First-principles data

| Formula | Symmetry | Functional | Energy to give off solid Ni [eV per Ni atom] |
|---|---|---|---|
| NiPdGe | P4/nmm | DFT-r2SCAN | 0.47 |